Relaxed structures from a DFT study of Al on Cd's site at the perfect screw dislocation in CdTe (F-43m)

They can include metastable forms and reference structures, such as a clean host or a free molecule. Learned potentials proposed many of the starting structures, and made any amorphous part.

The defect in the dipole's cell (AlCd287Te288, charge +1), relaxed in r2SCAN:
576
Lattice="24.4714 -22.6404 2.3182 23.7863 22.6404 -2.3204 0 0 18.5481" pbc="T T T"
Te 14.285 10.79 -1.078
Cd 33.042 11.861 -0.892
Cd 30.34 8.104 -0.811
Cd 16.953 11.674 -0.752
Te 27.676 7.124 -0.672
Te 30.355 10.934 -0.722
Cd 22.312 7.975 -0.647
Te 22.328 10.813 -0.632
Cd 24.994 11.796 -0.61
Te 16.936 14.555 -0.593
Cd 27.638 15.607 -0.509
Te 24.971 14.628 -0.446
Cd 19.64 15.549 -0.443
Te 19.573 18.356 -0.154
Te 27.584 18.434 -0.216
Cd 22.23 19.34 -0.115
Te 2.281 -0.455 0.249
Cd 4.939 0.524 0.295
Cd 45.162 0.434 0.351
Cd 14.451 -3.312 0.481
Te 42.503 -0.555 0.493
Te 10.296 -0.438 0.515
Te 4.908 3.352 0.56
Te 36.285 -4.238 0.734
Cd 39.768 4.19 0.801
Cd 7.572 4.305 0.758
Te 7.588 7.144 0.814
Cd 37.167 0.377 0.924
Te 37.095 3.226 1.05
Te 39.745 7.029 0.988
Cd 36.171 -7.004 1.145
Cd 10.273 8.043 1.091
Cd 34.392 8.046 1.245
Cd 12.995 11.746 1.237
Te 12.946 3.24 1.297
Cd 11.924 -6.96 1.416
Cd 12.919 0.403 1.403
Te 15.625 6.992 1.378
Te 34.379 10.885 1.399
Cd 15.633 4.15 1.542
Cd 31.67 4.353 1.493
Te 31.692 7.176 1.492
Te 18.327 10.758 1.546
Te 9.25 -7.941 1.62
Te 34.406 -0.261 1.617
Cd 18.304 7.915 1.572
Cd 29.004 11.851 1.613
Te 11.932 -4.125 1.731
Te 20.989 3.251 1.729
Te 29.017 3.368 1.716
Te 23.661 7.062 1.677
Cd 26.326 8.04 1.653
Te 26.337 10.875 1.703
Cd 20.995 11.731 1.69
Te 18.346 -0.573 1.847
Cd 23.652 4.227 1.777
Te 20.975 14.566 1.842
Te 28.993 14.683 1.793
Cd 29.005 0.546 1.92
Cd 23.64 15.561 1.889
Cd 6.46 -3.227 1.988
Cd 34.195 -3.015 1.952
Te 26.368 -0.46 2.019
Cd 21 0.419 1.96
Cd 26.227 19.37 2.127
Cd 38.589 -3.517 2.207
Te 23.568 18.384 2.181
Cd 26.473 -3.272 2.431
Te 23.837 -4.272 2.453
Te 31.786 -4.215 2.541
Cd 18.514 -3.356 2.51
Te 6.282 -0.438 2.594
Cd 0.922 0.481 2.588
Te 46.516 -0.498 2.65
Cd 24.011 -18.407 2.845
Cd 23.957 -7.097 2.778
Te 15.864 -4.304 2.806
Cd 8.928 0.537 2.838
Te 21.343 -19.376 2.916
Te 21.295 -8.064 2.857
Te 29.367 -7.973 2.86
Cd 41.095 0.351 2.86
Te 24.009 -15.572 2.972
Cd 26.679 -14.609 2.981
Te 26.69 -11.769 2.954
Cd 21.307 -10.898 2.987
Cd 29.361 -10.817 3.038
Cd 32.055 -7.065 2.984
Cd 18.638 -14.68 3.101
Cd 15.928 -7.123 3.113
Te 41.092 3.196 3.094
Te 8.919 3.361 3.087
Te 18.635 -11.844 3.157
Te 38.465 -0.734 3.158
Te 34.769 -11.744 3.266
Cd 38.41 8.008 3.329
Cd 35.754 4.232 3.389
Te 11.595 7.051 3.436
Cd 13.267 -10.809 3.516
Te 37.612 -8.017 3.526
Te 35.731 7.071 3.538
Cd 11.595 4.205 3.582
Te 14.285 10.771 3.579
Te 13.258 -7.97 3.691
Cd 14.283 7.926 3.681
Cd 33.043 11.856 3.739
Te 14.303 -0.661 3.846
Te 33.035 3.445 3.796
Cd 30.343 8.099 3.826
Cd 16.951 11.689 3.825
Te 16.879 14.561 3.79
Al 40.141 -7.18 3.874
Cd 32.967 0.642 3.936
Te 16.965 3.192 3.886
Te 19.643 7.006 3.908
Te 30.357 10.93 3.916
Cd 7.887 -7.017 3.966
Cd 19.63 4.165 4.034
Cd 27.665 4.291 4.038
Te 27.678 7.122 3.969
Cd 22.311 7.975 3.993
Te 22.323 10.813 4.014
Cd 24.99 11.793 4.03
Cd 16.949 0.345 4.122
Te 25.007 3.308 4.104
Cd 19.601 15.529 4.123
Cd 27.639 15.605 4.133
Cd 10.464 -3.176 4.179
Te 24.972 14.626 4.198
Te 7.819 -4.179 4.269
Te 22.368 -0.511 4.305
Te 30.359 -0.408 4.252
Cd 25.019 0.48 4.326
Te 40.022 -4.637 4.369
Te 27.581 18.432 4.419
Cd 42.607 -3.459 4.486
Te 19.55 18.337 4.477
Cd 22.213 19.321 4.513
Te 19.859 -4.309 4.844
Te 27.805 -4.241 4.776
Cd 22.504 -3.32 4.759
Cd 30.406 -3.192 4.807
Te 2.278 -0.461 4.882
Cd 4.936 0.517 4.93
Cd 45.099 0.38 4.994
Te 25.316 -8.024 5.109
Cd 14.451 -3.313 5.118
Te 42.441 -0.65 5.131
Te 25.36 -19.331 5.155
Cd 28.027 -18.36 5.199
Cd 19.945 -7.131 5.172
Cd 27.984 -7.067 5.156
Te 10.297 -0.437 5.151
Te 4.9 3.344 5.195
Cd 19.977 -18.47 5.255
Te 28.036 -15.523 5.301
Cd 22.648 -14.664 5.297
Te 22.657 -11.826 5.304
Cd 25.324 -10.862 5.265
Te 33.514 -7.929 5.321
Te 19.978 -15.63 5.405
Cd 30.708 -14.565 5.437
Te 30.738 -11.721 5.368
Te 17.279 -8.069 5.423
Te 36.4 -4.173 5.434
Cd 39.757 4.184 5.435
Cd 7.565 4.292 5.394
Cd 17.288 -10.902 5.486
Cd 37.116 0.365 5.513
Te 7.572 7.129 5.451
Cd 33.42 -10.783 5.557
Te 39.741 7.023 5.623
Te 37.08 3.22 5.668
Cd 10.257 8.017 5.731
Te 14.605 -11.794 5.806
Cd 36.183 -6.95 5.807
Te 12.947 3.243 5.933
Cd 34.391 8.05 5.878
Cd 12.949 11.735 5.876
Cd 12.92 0.406 6.04
Te 15.626 6.997 6.02
Te 34.378 10.888 6.034
Cd 11.923 -6.961 6.053
Cd 31.674 4.349 6.135
Te 31.694 7.173 6.13
Te 34.37 -0.291 6.217
Cd 15.634 4.155 6.181
Cd 18.291 7.965 6.201
Te 18.292 10.809 6.165
Te 9.25 -7.945 6.257
Te 23.66 7.064 6.318
Cd 26.326 8.041 6.292
Te 26.335 10.875 6.343
Cd 20.971 11.75 6.322
Cd 29.003 11.849 6.251
Te 11.932 -4.126 6.368
Cd 34.126 -3.063 6.434
Te 20.991 3.253 6.368
Te 29.021 3.365 6.357
Cd 23.654 4.23 6.416
Te 20.923 14.584 6.448
Te 28.994 14.681 6.433
Te 18.347 -0.572 6.484
Cd 23.596 15.558 6.512
Cd 6.457 -3.228 6.625
Cd 21.001 0.42 6.599
Cd 29.013 0.543 6.565
Te 26.375 -0.462 6.662
Te 23.558 18.383 6.813
Cd 26.219 19.367 6.76
Te 23.846 -4.271 7.096
Te 31.752 -4.24 7.147
Cd 18.514 -3.355 7.148
Cd 26.486 -3.273 7.083
Te 6.281 -0.439 7.23
Cd 0.915 0.473 7.217
Te 46.51 -0.511 7.277
Cd 23.959 -7.096 7.416
Te 15.864 -4.303 7.443
Cd 23.986 -18.432 7.482
Te 21.296 -8.064 7.494
Te 29.374 -7.984 7.486
Cd 41.091 0.328 7.502
Cd 8.928 0.535 7.475
Te 21.319 -19.419 7.555
Te 23.999 -15.592 7.608
Cd 26.668 -14.622 7.616
Te 26.685 -11.78 7.588
Cd 21.306 -10.899 7.623
Cd 32.071 -7.088 7.589
Cd 18.634 -14.682 7.735
Cd 29.356 -10.828 7.67
Cd 15.928 -7.122 7.75
Cd 37.838 -3.332 7.682
Te 41.081 3.189 7.726
Te 8.92 3.359 7.723
Te 18.634 -11.845 7.793
Te 34.733 -11.777 7.905
Te 38.364 -0.522 7.878
Cd 35.755 4.233 8.012
Cd 38.409 8.014 7.962
Te 37.446 -8.064 8.112
Te 11.598 7.05 8.073
Cd 13.267 -10.808 8.151
Cd 11.596 4.206 8.219
Te 35.731 7.076 8.169
Te 14.291 10.79 8.209
Te 13.259 -7.969 8.328
Cd 14.282 7.951 8.317
Te 33.045 3.426 8.431
Cd 33.042 11.857 8.376
Cd 40.077 -7.084 8.533
Te 14.304 -0.66 8.482
Te 16.967 3.194 8.523
Te 19.634 7.023 8.531
Cd 30.344 8.098 8.464
Cd 16.959 11.729 8.494
Te 16.956 14.561 8.538
Cd 7.888 -7.02 8.603
Cd 32.992 0.618 8.572
Te 27.679 7.123 8.607
Cd 22.303 7.989 8.627
Te 22.31 10.827 8.643
Te 30.356 10.929 8.555
Te 25.009 3.309 8.743
Cd 19.627 4.181 8.665
Cd 27.667 4.292 8.677
Cd 24.979 11.8 8.664
Cd 10.463 -3.177 8.816
Cd 16.95 0.347 8.759
Te 24.954 14.634 8.819
Cd 19.613 15.528 8.794
Cd 27.625 15.605 8.764
Te 7.819 -4.182 8.905
Te 22.37 -0.508 8.944
Te 30.38 -0.417 8.892
Cd 25.021 0.481 8.965
Te 40.098 -4.313 9.077
Cd 42.734 -3.304 9.137
Te 19.578 18.35 9.122
Te 27.579 18.433 9.051
Cd 22.23 19.336 9.158
Te 27.841 -4.236 9.419
Cd 22.506 -3.317 9.398
Te 19.861 -4.306 9.481
Cd 30.456 -3.199 9.462
Te 2.275 -0.463 9.514
Cd 45.164 0.442 9.628
Cd 4.933 0.514 9.565
Te 25.327 -8.022 9.741
Te 25.354 -19.339 9.788
Cd 28.021 -18.368 9.834
Cd 19.948 -7.128 9.809
Cd 27.998 -7.064 9.783
Cd 14.451 -3.312 9.755
Te 42.499 -0.535 9.781
Te 10.297 -0.439 9.788
Te 4.899 3.341 9.83
Cd 19.964 -18.471 9.885
Te 28.026 -15.531 9.938
Cd 22.648 -14.664 9.929
Te 22.66 -11.825 9.937
Cd 25.328 -10.86 9.899
Te 19.977 -15.629 10.038
Te 30.718 -11.733 10.007
Te 33.444 -7.947 9.976
Cd 7.564 4.289 10.03
Cd 30.698 -14.575 10.075
Cd 17.29 -10.899 10.121
Te 17.282 -8.066 10.059
Te 36.355 -4.259 10.143
Cd 39.781 4.214 10.072
Te 7.571 7.126 10.086
Cd 33.399 -10.799 10.197
Cd 37.13 0.528 10.257
Te 37.078 3.344 10.347
Te 39.753 7.051 10.258
Te 14.607 -11.789 10.441
Cd 36.145 -7.087 10.427
Cd 10.255 8.017 10.365
Cd 34.393 8.049 10.512
Cd 12.948 11.753 10.502
Te 12.946 3.24 10.57
Cd 11.922 -6.961 10.69
Cd 12.919 0.404 10.676
Te 15.625 6.997 10.652
Te 34.38 10.888 10.669
Cd 15.632 4.157 10.816
Cd 31.683 4.34 10.768
Te 31.698 7.166 10.764
Cd 18.295 7.952 10.844
Te 18.302 10.79 10.818
Te 9.249 -7.944 10.895
Te 34.394 -0.215 10.901
Te 23.655 7.072 10.95
Cd 26.322 8.046 10.927
Cd 28.998 11.852 10.886
Te 11.932 -4.125 11.005
Te 20.987 3.262 11
Te 29.027 3.361 10.991
Te 26.329 10.881 10.976
Cd 20.969 11.757 10.963
Te 18.348 -0.569 11.121
Cd 23.65 4.237 11.05
Te 20.954 14.59 11.108
Te 28.983 14.684 11.067
Cd 34.212 -2.956 11.232
Cd 21 0.429 11.233
Cd 29.024 0.539 11.201
Cd 23.62 15.565 11.158
Cd 6.457 -3.23 11.259
Te 26.383 -0.463 11.296
Cd 26.234 19.374 11.397
Te 23.576 18.39 11.453
Cd 38.702 -3.446 11.557
Te 23.856 -4.269 11.73
Cd 26.498 -3.276 11.716
Te 31.824 -4.214 11.801
Cd 18.515 -3.353 11.785
Te 46.53 -0.495 11.915
Te 6.281 -0.44 11.865
Cd 0.932 0.483 11.857
Cd 23.97 -7.094 12.049
Cd 24.009 -18.406 12.118
Te 21.305 -8.058 12.129
Te 29.365 -7.971 12.131
Te 15.865 -4.301 12.08
Cd 8.928 0.534 12.111
Te 21.339 -19.369 12.187
Te 24.007 -15.571 12.244
Te 26.686 -11.769 12.226
Cd 41.095 0.387 12.155
Cd 26.676 -14.609 12.254
Cd 21.315 -10.891 12.258
Cd 29.357 -10.815 12.31
Cd 32.057 -7.074 12.262
Cd 18.647 -14.667 12.37
Te 18.642 -11.832 12.429
Cd 15.929 -7.12 12.386
Te 38.454 -0.645 12.429
Te 41.101 3.232 12.368
Te 8.92 3.358 12.359
Te 34.733 -11.779 12.538
Cd 38.417 8.022 12.603
Cd 35.736 4.284 12.703
Te 11.598 7.048 12.708
Cd 13.268 -10.807 12.787
Te 37.446 -8.057 12.775
Te 35.729 7.114 12.824
Te 14.293 10.785 12.836
Cd 11.596 4.205 12.855
Cd 14.283 7.947 12.95
Te 13.26 -7.968 12.964
Cd 33.044 11.854 13.012
Te 14.302 -0.659 13.12
Te 33.035 3.443 13.085
Cd 30.347 8.097 13.095
Cd 16.963 11.708 13.138
Cd 40.12 -7.143 13.207
Cd 7.88 -7.02 13.239
Te 16.965 3.196 13.159
Te 19.635 7.021 13.177
Te 27.68 7.122 13.238
Te 30.357 10.928 13.186
Cd 32.981 0.637 13.261
Cd 19.627 4.179 13.304
Cd 27.669 4.291 13.308
Cd 22.303 7.99 13.265
Te 22.311 10.828 13.284
Cd 24.979 11.803 13.303
Te 16.97 14.537 13.25
Cd 16.948 0.349 13.395
Te 25.01 3.309 13.373
Cd 19.622 15.527 13.438
Cd 27.626 15.608 13.407
Te 7.816 -4.181 13.542
Cd 10.46 -3.177 13.453
Te 30.374 -0.416 13.537
Te 24.956 14.635 13.473
Te 22.372 -0.508 13.574
Cd 25.024 0.481 13.595
Te 27.582 18.436 13.694
Te 40.113 -4.37 13.786
Cd 42.73 -3.34 13.786
Te 19.604 18.347 13.766
Cd 22.251 19.342 13.797
Cd 22.509 -3.317 14.029
Te 19.864 -4.305 14.116
Te 27.851 -4.233 14.055
Cd 30.471 -3.203 14.098
Te 2.285 -0.456 14.154
Cd 4.942 0.519 14.203
Cd 45.166 0.441 14.264
Te 25.363 -19.329 14.425
Te 25.327 -8.017 14.383
Cd 19.952 -7.127 14.443
Cd 27.996 -7.059 14.434
Cd 14.45 -3.311 14.391
Te 42.51 -0.551 14.406
Te 10.295 -0.438 14.427
Cd 19.989 -18.449 14.529
Cd 28.029 -18.362 14.471
Cd 25.332 -10.854 14.54
Te 4.903 3.346 14.468
Te 28.03 -15.526 14.574
Cd 22.656 -14.652 14.571
Te 22.663 -11.814 14.577
Te 30.717 -11.731 14.644
Te 33.446 -7.95 14.624
Te 36.293 -4.233 14.618
Te 19.985 -15.61 14.678
Cd 30.701 -14.573 14.71
Te 17.284 -8.062 14.696
Cd 39.769 4.208 14.713
Cd 7.568 4.292 14.667
Te 7.573 7.128 14.723
Cd 17.294 -10.894 14.758
Cd 33.4 -10.799 14.828
Cd 37.15 0.418 14.818
Te 39.748 7.045 14.899
Te 37.09 3.26 14.958
Cd 10.258 8.015 14.999
Te 14.61 -11.781 15.079
Cd 36.129 -7 15.071
Cd 12.946 11.743 15.119
Te 12.946 3.243 15.209
Cd 34.389 8.061 15.173
Cd 11.921 -6.961 15.326
Cd 12.917 0.406 15.314
Te 15.626 6.999 15.29
Te 34.378 10.897 15.314
Cd 31.671 4.356 15.417
Te 31.692 7.179 15.407
Te 9.249 -7.946 15.528
Te 34.409 -0.272 15.537
Cd 15.633 4.157 15.454
Cd 18.296 7.952 15.49
Te 18.304 10.794 15.475
Cd 29.004 11.85 15.519
Te 11.93 -4.126 15.641
Te 20.99 3.253 15.633
Te 29.02 3.364 15.63
Te 23.66 7.066 15.582
Cd 26.326 8.042 15.56
Te 26.336 10.877 15.609
Cd 20.977 11.75 15.608
Cd 23.652 4.231 15.682
Te 28.993 14.683 15.701
Te 18.346 -0.571 15.756
Cd 29.017 0.541 15.842
Te 20.935 14.583 15.77
Cd 23.606 15.563 15.806
Cd 6.458 -3.226 15.9
Cd 34.229 -3.036 15.901
Te 26.377 -0.461 15.933
Cd 20.999 0.42 15.865
Cd 26.233 19.375 16.04
Cd 38.524 -3.425 16.148
Te 23.575 18.388 16.1
Cd 26.496 -3.273 16.345
Te 23.854 -4.267 16.364
Cd 18.513 -3.355 16.418
Te 31.801 -4.22 16.458
Te 6.282 -0.436 16.507
Cd 0.938 0.487 16.496
Te 46.536 -0.492 16.553
Cd 23.964 -7.092 16.688
Te 15.863 -4.302 16.716
Te 21.348 -19.37 16.828
Cd 24.016 -18.403 16.756
Te 21.3 -8.058 16.767
Te 29.371 -7.972 16.776
Cd 41.111 0.371 16.769
Cd 8.928 0.538 16.751
Te 24.011 -15.568 16.883
Cd 26.681 -14.607 16.892
Te 26.69 -11.767 16.866
Cd 21.312 -10.892 16.898
Cd 32.065 -7.071 16.908
Cd 18.642 -14.67 17.01
Cd 29.362 -10.816 16.95
Cd 15.929 -7.121 17.023
Te 41.1 3.219 17.001
Te 8.921 3.363 16.998
Te 18.639 -11.834 17.067
Te 38.457 -0.643 17.059
Te 34.731 -11.781 17.173
Cd 38.41 8.013 17.244
Cd 35.759 4.227 17.316
Te 11.599 7.055 17.347
Cd 13.27 -10.805 17.427
Te 37.442 -8.066 17.397
Cd 11.596 4.209 17.494
Te 35.734 7.069 17.455
Te 13.259 -7.967 17.601
Cd 14.285 7.944 17.588
Te 33.041 3.438 17.714
Te 14.302 -0.661 17.756
Te 16.966 3.191 17.795
Te 19.646 7.002 17.809
Cd 40.085 -7.112 17.853
Cd 7.888 -7.019 17.874
Cd 32.995 0.631 17.868
Cd 19.632 4.161 17.939
Cd 27.662 4.293 17.945
Cd 16.949 0.344 18.032
Te 25.004 3.309 18.011
Cd 10.463 -3.177 18.09
Te 7.819 -4.181 18.179
Te 22.365 -0.51 18.212
Te 30.379 -0.408 18.172
Cd 25.014 0.481 18.23
Te 40.081 -4.338 18.324
Cd 42.715 -3.337 18.395
Te 27.832 -4.233 18.693
Cd 22.502 -3.319 18.661
Cd 30.444 -3.193 18.735
Te 19.858 -4.308 18.752
Te 25.321 -8.018 19.021
Te 25.369 -19.326 19.064
Cd 28.034 -18.358 19.11
Cd 19.946 -7.13 19.082
Cd 27.989 -7.059 19.068
Cd 19.983 -18.453 19.164
Te 28.036 -15.522 19.213
Cd 22.655 -14.655 19.207
Te 22.662 -11.817 19.215
Cd 25.33 -10.855 19.177
Te 19.984 -15.614 19.315
Cd 30.707 -14.569 19.349
Te 30.728 -11.727 19.284
Te 17.28 -8.067 19.333
Te 33.476 -7.947 19.275
Cd 17.29 -10.9 19.398
Cd 33.411 -10.795 19.466
Te 14.606 -11.79 19.717
